Computed values

At the r2SCAN level, FeCo2B (Pnma) shows an elongation of the equilibrium crystal habit of 1.01, a Wulff shape flatness of 1.04, a relative area of the most exposed facet family in the Wulff construction of 20 %, a Wulff-shape surface energy Σγ_hkl A_hkl/ΣA_hkl of 2.658 J/m², an E_f of a 5 nm nanoparticle of 0.017 eV per atom and an ECS sphericity of 0.97.

At the r2SCAN level, NiPtGe2 (P21/m) (remark: −1.81 eV on another face) shows an energy of adsorption of CO (r²SCAN meta-GGA) of -0.94 eV.

According to RPBE, the (010) surface of CdBeTe2 (Pna21) has an adsorption energy of atomic hydrogen at the GGA-RPBE level of 1.43 eV.

According to the study of a defect (r2SCAN, against HSE06's band edges, with one trapped carrier's self-interaction removed), a strontium substitutional on yttrium (SrY) in Ba2Y2O5 (C2/m) has an energy of formation of the defect with the Fermi energy at the gap centre, in the growth limit that favours it of -0.26 eV.

According to r2SCAN, the (11-22) surface of Hf5Si3N (P63/mcm) (remark: on (11−22), O next to Hf, H to N) has a r²SCAN co-adsorption energy of adjacent H2O fragments of -2.20 eV.

At the RPBE level, the YPdGe(0 3 1) surface (Imm2) (remark: on the Y3PdGe2 side of (031), next to Pd and Y) shows a RPBE dissociative adsorption energy of O2 (adjacent fragments) of -4.96 eV.

At the r2SCAN level, GdCu5In (Pnma) shows an average volume per atom of 15.3 Å^3/atom.

At the r2SCANh level, Sr8Pt7SnTe8O48 (P312) shows an average volume per atom of 14.1 Å^3/atom.

At the r2SCAN level, Ba2GaSnN (P21/m) shows a compression modulus of 40 GPa.

At the r2SCAN level, Sc4TiN5 (C2/m) shows a shear modulus of 179 GPa and a Young's modulus (Y) of 426 GPa.

According to r2SCAN+rVV10, AgCuZnGeTe4 (I-4) (elements: metals) has an E_form of the lowest-energy stoichiometric antisite pair of 0.13 eV.

According to HSE06, double perovskite Ba2YBiO6 has a calculated E_gap of 3.97 eV.

According to HSE06, HgGeSe (P21/m) has a calculated E_gap of 0.00 eV.

According to r2SCAN, Zr3Ga2 (P4/mbm) has a calculated E_gap of 0.00 eV.

According to r2SCAN, the (10-11) surface of PrPdIn (P-62m) has a surface energy of 1.14 J/m².

According to r2SCAN+rVV10, Y4ZnTe3 (Cmcm) has a compression modulus of 64 GPa.